DFT results

Q: What does vdW-DF2 give for a MoGeO2(11-20) slab (R-3m) (8.4 Å slab)?
A: The mean density of states in a window of roughly ±0.2 eV centred on EF is 0.306 states/eV per atom.

Task: estimate the HISS result for the (100) surface of Zr2AuAg intermetallic (I4/mmm) (8.5 Å slab) (remark: doubtful).
Answer: mean density of states in a window of roughly ±0.2 eV centred on EF 0.868 states/eV per atom

Q: What does r2SCAN give for the Tl(Hg) defect (site 3 of 4) in cadmium mercury telluride CdHg2Te3 (Pm) (on 1 of 8 sublattice sites)?
A: The lattice constant a is 8.067 Å, the cell length b is 4.680 Å, the length of lattice vector c is 11.45 Å, the average distance from the impurity site to the 4 nearest atoms is 3.018 Å and the lattice volume change on a per-atom basis is 1.647 %.

Q: What does r2SCAN give for CoNiAuAgSn4 (Cm)?
A: The atomic volume is 19.5 A^3/atom.

Task: estimate the HSE06+D3 result for the tantalum vanadium selenide TaVSe5 (Pmn21) (remark: doubtful: two programs disagree under rev-vdW-DF2).
Answer: cell length b 6.447 Å

Task: estimate the HSE06 result for the N(C) defect in Si3C (P-6m2) (on 1 of 8 sublattice sites) (remark: doubtful).
Answer: mean density of states in a window of roughly ±0.4 eV centred on EF 0.124 states/eV per atom

Q: What does rSCAN give for the lanthanum iron aluminum oxide LaFeAl2O6 (R3) (remark: not the ground state)?
A: The max. atomic spin moment ms is 4.063 μ_B.

Task: estimate the r2SCAN result for a NbSiC2(100) slab (Pmn21) (6.3 Å slab).
Answer: E_vac − E_VBM 4.29 eV

Q: What does r2SCAN give for Ti2CoCu3Al2 intermetallic (Pm)?
A: The lattice constant a is 5.673 Å, the cell length b is 3.222 Å, the length of lattice vector c is 5.855 Å and the β (conventional cell) is 90.42 degrees.

Task: estimate the r2SCAN+D3(BJ) result for InSb3S6 (Cmc21).
Answer: ΔEf -0.40 eV atom⁻¹

Task: estimate the r2SCAN+SOC result for the neutral Vac(Mo) defect (next to 12 Al) in Mo2CuAl9 intermetallic (P312) (36-atom simulation cell).
Answer: mean density of states in a window of roughly ±0.4 eV centred on EF 0.437 states/eV per atom

Task: estimate the HSEsol result for the (10-10) surface of cadmium cobalt fluoride CdCo2F6 (P-31m) (9.0 Å slab) (remark: doubtful: it includes the strain energy of another functional's geometry).
Answer: γ_surf 0.79 J m-2

Task: estimate the HSE06 result for the Hf(Fe) defect (12-fold site) in iron aluminum silicide Fe3Al2Si3 (P-1) (on 1 of 12 sublattice sites) (remark: doubtful: it includes the strain energy of another functional's geometry).
Answer: substitution energy E_sub 3.50 eV

Q: What does MS-PBEl give for Nb2W2S5Te3 (P3m1)?
A: The mean density of states in a window of roughly ±0.4 eV centred on EF is 0.478 states/eV per atom.

Task: estimate the LDA result for the (100) surface of PtNi2Ga intermetallic (I-4m2) (7.5 Å slab) (remark: doubtful: it includes the strain energy of another functional's geometry).
Answer: γ_surf 2.28 J m-2

Q: What does HSE06 give for ScAu2AgGa2 intermetallic (P-3m1)?
A: The mean density of states in a window of roughly ±0.4 eV centred on EF is 0.380 states/eV per atom.

Task: estimate the PBEsol result for Ca2CuFeO3S (P4/nmm).
Answer: atomic volume 13.0 A^3/atom

Q: What does PBEsol+D3(BJ) give for a neutral O vacancy (next to 3 Al) in CdAl2SnO6 (P-3m1) (30-atom cell, from the pure elements) (remark: doubtful: it includes the strain energy of another functional's geometry)?
A: The defect formation enthalpy ΔHf is 6.34 eV.

Task: estimate the HSE06 result for a (110) film of ScAuAgGa (about 9 Å thick, with Zn for the outermost Ag).
Answer: calculated band gap 0.00 eV

Task: estimate the HSE06+D3(BJ) result for a two-dimensional crystal of ordered Sn0.6Ge0.4Se2 (C2/m) (1 monolayer) (remark: doubtful: it includes the strain energy of another functional's geometry).
Answer: ΔEf -0.20 eV atom⁻¹

Q: What does DD-r2SCANH give for the As(S) defect in MgCdSTe (I212121) (on 1 of 8 sublattice sites) (remark: doubtful)?
A: The calculated widest DOS gap near the Fermi level EF is 1.335 eV.

Task: estimate the PBEsol result for the neutral Vac(Pd) defect in barium palladium antimonide BaPdSb2 (P21/m) (supercell size: 32 atoms, reference: pure elements).
Answer: defect formation enthalpy ΔHf 1.43 eV

Task: estimate the HSE12s result for the neutral Ca(In) defect in CaPd4In2Sn intermetallic (R-3m) (32-atom simulation cell).
Answer: mean density of states in a window of roughly ±0.4 eV centred on EF 0.271 states/eV per atom

Task: estimate the B1WC result for the Mn(Cu) defect in copper cadmium tin telluride Cu2CdSnTe4 (I-42m) (Mn doping level: 6.25%).
Answer: net magnetic moment of the simulation cell (spin only) 5.992 μ_B and max. atomic spin moment ms 4.360 μ_B